Relaxed structures from a DFT study of these cases:
- an O vacancy with added 2 F near the interface of monoclinic HfO2(001) on amorphous SiO2
- an O vacancy near the interface of monoclinic HfO2(001) on amorphous SiO2

They can include metastable forms and reference structures, such as a clean host or a free molecule. Learned potentials proposed many of the starting structures, and made any amorphous part.

A periodic cell (F2Hf50O177Si39), relaxed in r2SCAN:
268
Lattice="11.4649 0 0 0.1224 11.5557 0 0 0 26.6217" pbc="T T T"
O 0.583 4.081 0.043
O 10.509 1.85 0.09
O 2.902 8.65 0.084
O 7.964 8.862 0.139
O 3.47 11.317 0.084
O 1.208 6.728 0.207
O 6.115 4.16 0.284
O 2.787 2.288 0.5
O 0.601 9.304 0.5
O 7.464 0.275 0.592
O 9.691 5.258 0.591
O 5.494 7.011 0.749
Hf 5.695 11.409 0.659
Hf 3.58 6.782 0.924
Hf 10.012 9.018 0.98
Hf 0.79 2.236 1.218
Hf 7.733 4.509 1.211
Hf 9.13 0.802 1.39
Hf 4.71 3.187 1.367
Hf 2.419 10.099 1.549
Hf 0.16 5.583 1.592
O 3.605 4.907 1.738
Hf 6.839 8.004 1.69
O 1.202 0.317 1.773
O 8.304 2.707 1.785
O 5.859 9.744 1.882
O 10.655 7.36 2.007
O 5.471 1.449 2.34
O 10.135 10.7 2.393
O 0.924 3.771 2.543
O 7.761 6.169 2.457
O 3.301 8.354 2.559
O 10.819 1.753 2.735
O 8.632 8.674 2.729
O 6.297 4.035 2.808
O 1.683 6.276 2.84
O 3.853 10.969 2.785
O 3.548 2.86 3.226
O 8.143 0.57 3.267
O 10.365 5.133 3.262
O 1.252 9.739 3.266
O 5.9 7.591 3.498
Hf 0.22 0.008 3.651
Hf 7.148 2.309 3.67
Hf 2.629 4.626 3.702
Hf 9.511 6.975 3.715
Hf 4.841 9.36 3.747
Hf 3.978 1.061 4.024
Hf 1.782 7.94 4.129
Hf 8.675 10.316 4.092
Hf 10.867 3.359 4.157
Hf 6.329 5.694 4.169
O 1.941 0.795 4.409
O 8.858 3.048 4.497
O 4.33 5.402 4.471
O 6.661 10.042 4.45
O 11.237 7.572 4.569
O 5.871 1.327 5.022
O 10.554 10.56 5.043
O 1.319 3.644 5.105
O 8.231 5.935 5.117
O 3.656 8.258 5.156
O 11.157 1.476 5.341
O 4.38 10.734 5.349
O 6.604 3.791 5.381
O 2.071 6.085 5.424
O 8.956 8.396 5.376
O 3.601 2.051 5.905
O 1.37 8.983 5.923
O 8.286 11.312 5.921
O 10.504 4.376 5.973
O 5.965 6.595 6.054
Hf 1.597 1.744 6.289
Hf 8.483 4.061 6.347
Hf 10.856 8.629 6.345
Hf 6.286 10.97 6.294
Hf 3.935 6.363 6.379
Hf 9.91 0.425 6.71
Hf 5.323 2.756 6.714
Hf 3.112 9.662 6.743
Hf 0.779 5.069 6.791
Hf 7.707 7.354 6.787
O 2.145 11.457 7.048
O 8.972 2.243 7.132
O 4.363 4.536 7.136
O 6.716 9.131 7.095
O 11.316 6.86 7.233
O 10.885 10.286 7.645
O 6.213 1.056 7.653
O 1.658 3.357 7.721
O 8.581 5.657 7.774
O 4.006 7.963 7.764
O 4.784 10.529 7.935
O 0.102 1.298 7.96
O 7.019 3.632 7.995
O 2.448 5.925 8.044
O 9.354 8.201 8.034
O 8.825 0.089 8.519
O 4.283 2.437 8.549
O 2.011 9.309 8.511
O 11.163 4.715 8.637
O 6.672 7.042 8.684
Hf 7.912 1.88 8.906
Hf 5.667 8.814 8.941
Hf 1.093 11.123 8.886
Hf 3.318 4.213 8.978
Hf 10.232 6.521 9.07
Hf 4.7 0.603 9.289
Hf 0.163 2.898 9.385
Hf 7.104 5.213 9.435
Hf 9.38 9.84 9.356
Hf 2.492 7.562 9.452
O 2.706 0.261 9.685
O 7.39 9.546 9.723
O 5.094 4.902 9.847
O 9.637 2.444 9.877
O 0.526 7.118 9.917
O 11.258 10.139 10.205
O 6.588 0.847 10.251
O 2.029 3.176 10.325
O 8.967 5.392 10.419
O 4.425 7.739 10.388
O 7.332 3.299 10.543
O 5.132 10.234 10.514
O 0.464 1.002 10.563
O 2.823 5.602 10.635
O 9.688 7.929 10.725
O 4.317 1.608 11.095
O 2.104 8.851 11.111
O 8.961 10.967 11.136
O 11.252 3.866 11.278
O 6.711 6.121 11.503
Hf 2.315 1.222 11.556
Hf 9.213 3.629 11.607
Hf 4.706 5.925 11.615
Hf 7.054 10.465 11.603
Hf 0.107 8.26 11.71
Hf 6.128 2.201 11.799
Hf 10.745 11.546 11.834
Hf 3.846 9.477 11.901
Hf 1.551 4.593 12.049
Hf 8.407 7.026 12.357
O 7.526 8.762 12.366
O 3.009 11.148 12.371
O 5.009 3.861 12.469
O 1.455 6.872 12.553
O 10.987 9.841 12.708
O 9.627 1.659 12.808
O 7.198 0.672 12.883
O 2.547 2.903 12.899
O 3.999 7.723 13
O 7.597 3.077 13.066
O 9.362 4.928 13.113
O 5.444 10.521 13.082
O 0.671 0.651 13.174
O 10.47 7.078 13.181
O 3.289 5.396 13.255
Si 4.017 3.146 13.572
Si 2.71 6.884 13.572
O 4.759 1.616 13.657
Si 8.236 1.705 13.658
O 0.481 4.799 13.685
Si 10.586 5.596 13.962
Si 5.004 0.046 14.249
O 8.004 6.895 14.32
O 1.574 9.792 14.253
Si 0.795 11.254 14.472
O 4.04 3.683 15.058
O 2.281 7.367 15.054
O 3.902 11.003 15.08
O 10.751 10.98 15.061
O 8.183 1.659 15.283
O 6.118 0.216 15.395
Si 1.567 8.75 15.511
O 8.898 9.061 15.547
O 10.399 5.43 15.57
O 1.489 0.358 15.733
Si 8.107 7.634 15.729
O 11.476 8.573 15.885
Si 10.305 9.709 15.982
Si 6.883 1.337 16.252
O 6.619 7.872 16.305
Si 2.871 11.056 16.307
O 5.991 2.681 16.511
Si 4.615 3.549 16.551
O 2.397 9.533 16.673
O 8.83 6.82 16.962
O 4.817 5.061 17.09
Si 10.117 5.858 17.106
O 3.434 2.852 17.395
O 10.218 10.227 17.493
O 3.392 0.215 17.591
O 7.219 0.695 17.695
O 11.377 6.687 17.695
O 4.477 7.653 17.701
Si 5.988 8.262 17.725
O 2.421 6.027 17.875
O 6.226 9.848 17.881
Si 4.016 6.133 18.002
O 9.928 4.661 18.235
Si 3.036 1.613 18.338
O 1.465 1.613 18.674
Si 1.096 6.372 18.734
Si 7.001 11.008 18.707
O 6.628 7.56 19.027
Si 10.035 10.491 19.061
O 8.432 10.569 19.349
O 10.692 0.295 19.441
F 4.355 5.72 19.49
O 3.971 1.726 19.636
O 0.648 5.108 19.638
Si 10.691 4.328 19.667
O 1.361 7.655 19.663
Si 0.338 1.397 19.821
O 10.973 2.768 19.921
O 10.746 9.301 19.908
O 5.938 11.363 19.87
O 1.807 10.097 20.443
O 7.531 5.694 20.527
Si 6.794 7.123 20.545
Si 0.732 8.872 20.499
Si 4.803 0.789 20.652
O 9.873 4.795 20.991
O 1.137 0.967 21.188
F 7.669 8.237 21.238
O 3.655 0.004 21.522
O 5.81 1.738 21.471
O 5.469 6.952 21.474
Si 2.179 11.221 21.569
Si 8.436 4.996 21.674
O 5.255 4.248 21.878
O 7.759 3.57 22.109
O 0.554 8.453 22.058
Si 6.232 3.031 22.317
Si 5.069 5.744 22.479
O 8.462 6.056 22.925
O 1.725 10.59 23.014
O 3.583 5.855 23.054
Si 0.758 9.314 23.411
O 6.041 5.791 23.789
O 6.027 2.519 23.852
O 10.796 9.802 23.965
Si 7.424 6.522 24.104
O 10.135 0.699 24.326
O 1.692 4.793 24.33
O 7.158 8.092 24.332
O 11.321 2.965 24.401
Si 3.231 5.218 24.512
O 8.296 10.381 24.492
O 3.52 1.425 24.566
O 1.354 8.383 24.591
O 10.66 5.442 24.788
Si 9.819 10.76 24.802
Si 4.789 2.445 24.868
O 4.095 3.893 24.893
Si 0.357 4.362 25.059
Si 11.118 1.6 25.196
Si 7.298 9.39 25.31
O 8.09 5.949 25.489
O 1.136 1.026 25.67
O 3.501 6.252 25.671
O 5.959 10.176 25.71
Si 9.68 6.165 25.841
Si 2.77 1.079 25.965
O 10.12 7.684 26.023
Si 1.406 8.211 26.19
O 5.213 1.833 26.332
O 9.988 10.768 26.42

A periodic cell (F2Hf50O177Si39, charge +4), relaxed in r2SCAN:
268
Lattice="11.4649 0 0 0.1224 11.5557 0 0 0 26.6217" pbc="T T T"
O 10.522 1.792 0.11
O 0.511 4.071 0.066
O 2.889 8.63 0.124
O 7.93 8.801 0.095
O 3.478 11.33 0.087
O 1.153 6.744 0.175
O 6.188 4.142 0.285
O 2.82 2.292 0.523
O 9.619 5.295 0.485
O 0.585 9.307 0.498
O 7.463 0.229 0.641
Hf 5.658 11.384 0.712
O 5.402 6.95 0.806
Hf 9.989 8.985 0.976
Hf 3.482 6.765 1.064
Hf 0.805 2.214 1.216
Hf 7.796 4.461 1.248
Hf 9.169 0.755 1.406
Hf 4.738 3.172 1.395
Hf 0.118 5.557 1.577
Hf 2.419 10.097 1.562
Hf 6.815 7.95 1.66
O 1.206 0.294 1.78
O 8.309 2.639 1.787
O 3.62 4.854 1.77
O 5.851 9.687 1.879
O 10.639 7.332 1.997
O 5.489 1.416 2.359
O 10.152 10.653 2.407
O 0.924 3.756 2.549
O 7.755 6.137 2.458
O 3.298 8.34 2.596
O 10.823 1.723 2.731
O 8.606 8.642 2.708
O 6.309 3.989 2.814
O 1.718 6.267 2.777
O 3.886 10.949 2.773
O 10.325 5.086 3.209
O 8.167 0.532 3.29
O 3.572 2.824 3.257
O 1.272 9.718 3.299
O 5.91 7.558 3.503
Hf 7.148 2.254 3.683
Hf 2.624 4.583 3.697
Hf 9.493 6.949 3.703
Hf 0.341 11.532 3.66
Hf 4.851 9.319 3.757
Hf 3.979 1.02 4.044
Hf 10.868 3.32 4.147
Hf 8.676 10.27 4.095
Hf 6.329 5.654 4.161
Hf 1.777 7.906 4.151
O 1.947 0.76 4.417
O 8.86 3.022 4.487
O 4.328 5.38 4.461
O 6.66 10.022 4.45
O 11.233 7.539 4.562
O 5.873 1.281 5.04
O 1.319 3.589 5.11
O 8.229 5.901 5.11
O 10.565 10.512 5.06
O 3.659 8.216 5.177
O 11.152 1.44 5.329
O 6.602 3.748 5.38
O 2.06 6.034 5.402
O 8.945 8.358 5.362
O 4.368 10.681 5.368
O 8.291 11.262 5.935
O 3.607 1.978 5.952
O 10.503 4.356 5.957
O 1.385 8.89 6.005
O 5.966 6.543 6.062
Hf 1.598 1.697 6.286
Hf 8.484 4.036 6.329
Hf 10.848 8.593 6.341
Hf 6.29 10.939 6.293
Hf 3.942 6.328 6.352
Hf 9.913 0.398 6.699
Hf 5.338 2.718 6.711
Hf 0.772 5.022 6.772
Hf 7.705 7.324 6.774
Hf 3.133 9.621 6.772
O 2.1 11.37 7.039
O 8.977 2.222 7.124
O 4.343 4.488 7.122
O 6.693 9.085 7.09
O 11.312 6.813 7.232
O 6.225 1.019 7.663
O 1.668 3.323 7.724
O 10.898 10.252 7.667
O 8.577 5.633 7.768
O 4.004 7.903 7.787
O 0.102 1.276 7.946
O 4.784 10.497 7.946
O 7.02 3.613 7.991
O 2.438 5.89 8.035
O 9.358 8.179 8.012
O 8.845 0.086 8.511
O 4.353 2.432 8.595
O 11.179 4.684 8.658
O 6.676 7.023 8.71
O 2.106 9.294 8.724
Hf 7.92 1.866 8.895
Hf 3.329 4.147 8.942
Hf 5.675 8.785 8.933
Hf 1.094 11.095 8.882
Hf 10.232 6.486 9.046
Hf 4.718 0.57 9.286
Hf 9.382 9.835 9.311
Hf 0.161 2.847 9.37
Hf 7.114 5.181 9.415
Hf 2.476 7.425 9.407
O 2.707 0.335 9.598
O 7.4 9.573 9.678
O 5.071 4.918 9.85
O 9.64 2.42 9.894
O 0.488 7.16 9.939
O 11.275 10.073 10.241
O 6.606 0.846 10.261
O 2.068 3.071 10.309
O 8.972 5.363 10.395
O 0.467 0.951 10.533
O 7.329 3.297 10.544
O 4.365 7.742 10.457
O 5.176 10.215 10.509
O 2.758 5.552 10.634
O 9.569 7.948 10.708
O 8.983 10.976 11.098
O 4.336 1.488 11.164
O 11.294 3.74 11.325
Hf 2.327 1.128 11.525
O 6.699 6.085 11.549
O 2.083 8.464 11.502
Hf 9.223 3.634 11.606
Hf 4.714 5.89 11.616
Hf 7.093 10.51 11.553
Hf 11.33 8.398 11.673
Hf 10.601 0.077 11.845
Hf 6.143 2.203 11.799
Hf 1.64 4.413 11.97
Hf 4.064 9.43 11.991
O 2.842 10.876 12.087
O 7.393 8.761 12.338
Hf 8.331 7.062 12.379
O 4.954 3.836 12.471
O 1.636 7.434 12.463
O 9.635 1.672 12.841
O 10.879 9.938 12.757
O 7.208 0.68 12.878
O 2.559 2.816 12.939
O 0.723 0.667 13.15
O 7.618 3.09 13.072
O 9.45 4.985 13.061
O 10.43 7.231 13.147
O 5.423 10.551 13.079
O 3.195 5.478 13.188
O 4.144 7.723 13.154
O 0.646 5.294 13.403
Si 4.033 3.072 13.605
O 4.802 1.592 13.714
Si 8.235 1.709 13.683
Si 2.806 6.967 13.671
Si 10.642 5.743 13.86
Si 5.018 0.028 14.305
O 1.509 9.855 14.299
O 8.119 6.961 14.366
Si 0.776 11.333 14.502
O 4.051 3.717 15.046
O 3.841 11.034 15.037
O 2.151 7.41 15.06
O 10.728 11.107 15.088
O 8.171 1.606 15.296
O 6.145 0.091 15.43
O 10.6 5.435 15.441
Si 1.485 8.819 15.56
O 8.852 9.203 15.602
O 1.489 0.459 15.735
Si 8.314 7.669 15.791
O 11.397 8.692 15.962
Si 10.259 9.871 16.05
Si 6.894 1.245 16.28
Si 2.852 11.128 16.313
O 5.977 2.578 16.469
Si 4.666 3.524 16.526
O 6.876 7.6 16.531
O 4.44 8.355 16.629
O 2.295 9.638 16.723
O 9.269 6.968 16.915
O 4.997 5.037 17.039
Si 10.487 5.903 16.991
O 3.473 2.938 17.429
Si 5.8 8.359 17.418
O 0.438 6.56 17.452
O 10.161 10.425 17.543
O 3.434 0.3 17.551
O 7.205 0.606 17.719
O 10.199 4.743 18.11
O 6.456 9.644 18.078
Si 4.401 5.783 18.322
O 2.88 6.187 18.296
Si 3.079 1.672 18.359
O 1.515 1.684 18.708
O 5.475 7.097 18.725
Si 1.35 6.464 18.785
Si 7.052 10.976 18.819
Si 10.068 10.659 19.133
O 10.72 0.464 19.504
F 4.659 4.835 19.547
O 8.486 10.704 19.512
O 4.029 1.748 19.642
Si 10.794 4.473 19.627
O 1.394 7.843 19.584
O 0.736 5.294 19.715
Si 0.398 1.534 19.883
O 10.793 9.446 19.92
O 5.894 11.319 19.88
O 11.096 2.944 19.992
O 7.306 5.764 20.223
Si 6.268 6.973 20.251
F 6.971 8.357 20.408
Si 0.779 9.008 20.49
O 1.847 10.235 20.468
Si 4.833 0.809 20.68
O 9.737 4.992 20.746
O 1.187 1.096 21.25
Si 8.291 5.163 21.406
O 5.129 6.791 21.356
O 5.895 1.737 21.456
O 3.683 0.092 21.598
Si 2.203 11.332 21.622
O 7.667 3.756 21.967
O 5.095 4.159 22.011
O 0.617 8.521 22.032
Si 6.235 3.047 22.311
Si 4.921 5.676 22.526
O 8.29 6.314 22.575
O 1.712 10.676 23.05
O 3.485 5.846 23.186
Si 0.786 9.359 23.4
O 6.005 5.88 23.707
O 6.12 2.526 23.861
Si 7.396 6.642 23.903
O 10.797 9.76 23.976
O 7.077 8.185 24.231
O 10.164 0.659 24.326
O 11.174 2.977 24.426
O 1.732 4.546 24.406
O 8.291 10.398 24.493
O 3.602 1.46 24.596
Si 3.204 5.128 24.609
O 1.399 8.428 24.578
O 10.756 5.518 24.741
Si 9.824 10.733 24.787
Si 4.892 2.453 24.891
O 4.214 3.916 24.986
Si 0.315 4.327 25.067
Si 11.106 1.59 25.197
O 8.16 6.024 25.196
Si 7.277 9.406 25.281
O 1.165 1.1 25.661
Si 9.679 6.204 25.725
O 5.965 10.218 25.73
O 3.349 6.172 25.799
Si 2.798 1.106 25.963
O 10.13 7.714 25.993
Si 1.404 8.233 26.167
O 5.292 1.84 26.369
O 9.949 10.741 26.427

A periodic cell (F2Hf50O177Si39), relaxed in r2SCAN:
268
Lattice="11.4649 0 0 0.1224 11.5557 0 0 0 26.6217" pbc="T T T"
O 0.572 4.067 0.046
O 10.516 1.823 0.097
O 2.901 8.626 0.077
O 7.965 8.834 0.117
O 3.473 11.302 0.089
O 1.188 6.721 0.19
O 6.158 4.149 0.295
O 2.801 2.28 0.504
O 9.69 5.275 0.55
O 0.612 9.299 0.501
O 7.477 0.239 0.612
Hf 5.703 11.392 0.681
O 5.473 7.007 0.754
Hf 3.562 6.768 0.952
Hf 10.018 9.012 0.976
Hf 0.801 2.223 1.221
Hf 7.769 4.487 1.229
Hf 9.142 0.785 1.398
Hf 4.739 3.178 1.383
Hf 2.424 10.083 1.544
Hf 0.159 5.574 1.586
Hf 6.84 7.982 1.678
O 1.211 0.304 1.772
O 8.323 2.684 1.796
O 3.627 4.886 1.751
O 5.87 9.722 1.887
O 10.652 7.348 1.998
O 5.489 1.435 2.357
O 10.146 10.686 2.388
O 0.931 3.763 2.543
O 7.766 6.158 2.454
O 3.306 8.348 2.561
O 10.831 1.74 2.737
O 8.632 8.664 2.722
O 6.312 4.016 2.817
O 1.703 6.269 2.815
O 3.869 10.957 2.781
O 3.559 2.844 3.231
O 10.357 5.116 3.243
O 8.157 0.556 3.279
O 1.261 9.729 3.267
O 5.905 7.573 3.495
Hf 7.154 2.288 3.685
Hf 2.635 4.61 3.7
Hf 9.51 6.966 3.71
Hf 4.85 9.345 3.75
Hf 0.351 11.551 3.653
Hf 3.985 1.045 4.032
Hf 1.785 7.928 4.129
Hf 8.678 10.298 4.095
Hf 10.871 3.346 4.157
Hf 6.331 5.681 4.173
O 1.948 0.781 4.411
O 8.864 3.035 4.5
O 4.334 5.383 4.476
O 6.665 10.029 4.455
O 11.24 7.563 4.555
O 5.877 1.311 5.033
O 10.558 10.547 5.039
O 1.322 3.63 5.103
O 8.232 5.924 5.113
O 3.66 8.244 5.159
O 11.161 1.463 5.339
O 6.608 3.775 5.389
O 2.071 6.072 5.41
O 8.956 8.383 5.371
O 4.384 10.72 5.351
O 3.605 2.038 5.911
O 1.373 8.966 5.922
O 8.289 11.292 5.925
O 10.506 4.364 5.967
O 5.964 6.582 6.055
Hf 1.6 1.731 6.292
Hf 10.856 8.617 6.34
Hf 6.288 10.956 6.302
Hf 8.487 4.048 6.35
Hf 3.933 6.351 6.379
Hf 9.911 0.414 6.71
Hf 5.326 2.743 6.723
Hf 3.115 9.65 6.747
Hf 0.781 5.057 6.787
Hf 7.705 7.344 6.788
O 2.146 11.443 7.047
O 8.97 2.23 7.132
O 4.371 4.527 7.143
O 6.712 9.116 7.1
O 11.299 6.839 7.209
O 10.884 10.273 7.64
O 6.214 1.042 7.659
O 1.661 3.344 7.721
O 8.576 5.646 7.768
O 4.008 7.947 7.773
O 4.783 10.516 7.94
O 0.102 1.285 7.957
O 7.021 3.621 8.006
O 2.443 5.916 8.03
O 9.349 8.192 8.028
O 8.824 0.08 8.516
O 2.016 9.299 8.507
O 4.288 2.426 8.557
O 11.163 4.703 8.63
O 6.67 7.03 8.692
Hf 7.91 1.869 8.914
Hf 1.094 11.11 8.888
Hf 3.318 4.202 8.974
Hf 5.663 8.801 8.951
Hf 10.22 6.506 9.057
Hf 4.697 0.59 9.299
Hf 0.155 2.884 9.383
Hf 7.103 5.201 9.445
Hf 9.371 9.833 9.351
Hf 2.488 7.55 9.454
O 2.704 0.254 9.687
O 7.384 9.539 9.723
O 9.631 2.438 9.873
O 5.101 4.885 9.865
O 0.511 7.138 9.865
O 11.248 10.124 10.198
O 6.584 0.842 10.258
O 2.024 3.158 10.324
O 8.963 5.376 10.408
O 4.419 7.726 10.413
O 5.126 10.223 10.519
O 0.459 0.984 10.557
O 7.332 3.29 10.559
O 2.833 5.573 10.6
O 9.67 7.913 10.722
O 4.316 1.594 11.108
O 2.088 8.86 11.098
O 8.954 10.964 11.128
O 11.242 3.853 11.269
O 6.706 6.121 11.536
Hf 2.306 1.222 11.562
Hf 9.21 3.623 11.614
Hf 4.695 5.912 11.622
Hf 7.043 10.462 11.603
Hf 0.089 8.254 11.676
Hf 6.124 2.195 11.812
Hf 10.738 11.533 11.833
Hf 3.823 9.476 11.911
Hf 1.55 4.576 12.028
O 1.436 6.798 12.404
Hf 8.411 7.037 12.381
O 7.513 8.762 12.371
O 2.984 11.143 12.378
O 5.006 3.858 12.481
O 10.959 9.827 12.696
O 9.623 1.657 12.782
O 7.196 0.656 12.882
O 2.558 2.891 12.913
O 3.889 7.759 13.046
O 7.598 3.061 13.09
O 9.347 4.95 13.108
O 5.429 10.517 13.086
O 0.664 0.709 13.171
O 3.248 5.4 13.24
O 10.495 7.083 13.169
Si 2.604 6.873 13.539
Si 4.024 3.137 13.59
O 4.779 1.61 13.678
Si 8.244 1.68 13.652
O 0.475 4.78 13.665
Si 10.595 5.601 13.945
Si 5.007 0.033 14.264
O 1.484 9.881 14.255
O 8.103 6.99 14.371
Si 0.762 11.353 14.495
O 1.859 7.373 14.888
O 10.684 11.131 15.022
O 4.083 3.687 15.072
O 3.877 11.028 15.082
O 8.223 1.579 15.272
O 6.129 0.153 15.414
Si 1.407 8.802 15.466
O 10.416 5.436 15.553
O 8.801 9.25 15.609
F 4.017 6.625 15.656
O 1.467 0.365 15.791
Si 8.207 7.724 15.781
O 11.344 8.752 15.954
Si 10.213 9.917 16.008
Si 6.935 1.262 16.253
Si 2.849 11.013 16.311
O 6.736 7.762 16.446
O 6.063 2.614 16.484
Si 4.699 3.483 16.549
O 2.379 9.467 16.604
O 9.076 7.009 16.982
O 4.978 4.95 17.15
Si 10.287 5.947 17.079
Si 4.072 6.299 17.209
O 3.516 2.748 17.354
O 10.167 10.508 17.497
O 3.37 0.117 17.629
O 0.189 6.676 17.552
O 7.289 0.663 17.712
O 2.655 6.008 17.905
O 4.636 7.667 17.859
Si 6.156 8.229 17.865
O 6.431 9.801 17.96
O 10.059 4.793 18.246
Si 3.096 1.554 18.34
O 1.534 1.634 18.704
Si 1.302 6.42 18.688
Si 7.106 11.016 18.78
Si 10.108 10.613 19.097
O 6.768 7.557 19.217
F 5.07 5.539 19.507
O 8.525 10.648 19.488
O 10.752 0.397 19.554
O 4.046 1.687 19.628
O 1.508 7.745 19.582
Si 10.803 4.445 19.68
O 0.76 5.234 19.654
O 10.876 9.364 19.799
Si 0.428 1.487 19.878
O 11.108 2.888 19.948
O 5.993 11.342 19.901
Si 6.253 6.366 20.154
O 7.481 5.374 20.388
Si 0.845 8.934 20.437
O 1.893 10.181 20.44
Si 4.875 0.787 20.677
O 9.915 4.88 20.978
O 1.235 1.048 21.24
O 5.905 1.736 21.472
O 3.729 0.039 21.582
Si 8.443 4.965 21.622
O 5.582 6.822 21.56
Si 2.247 11.275 21.601
O 5.324 4.195 22.015
O 0.624 8.496 21.992
O 7.855 3.542 22.204
Si 6.33 2.979 22.388
Si 5.103 5.684 22.618
O 8.358 6.137 22.765
O 1.756 10.613 23.021
O 3.593 5.811 23.106
Si 0.786 9.325 23.377
O 6.096 2.426 23.901
O 6.04 5.798 23.928
O 10.802 9.791 23.908
Si 7.435 6.569 24.047
O 10.157 0.678 24.316
O 1.725 4.675 24.339
O 7.159 8.136 24.274
O 11.268 2.963 24.41
O 8.308 10.389 24.487
O 3.555 1.398 24.582
Si 3.24 5.15 24.555
O 1.358 8.392 24.572
O 10.721 5.473 24.762
Si 9.841 10.738 24.782
Si 4.834 2.398 24.892
O 4.161 3.856 24.905
Si 0.358 4.339 25.061
Si 11.117 1.588 25.199
Si 7.304 9.399 25.299
O 8.162 5.995 25.384
O 1.149 1.039 25.662
O 3.472 6.186 25.714
O 5.968 10.182 25.712
Si 9.721 6.193 25.803
Si 2.781 1.07 25.973
O 10.163 7.71 26
Si 1.4 8.204 26.175
O 5.238 1.811 26.367
O 10.008 10.742 26.4
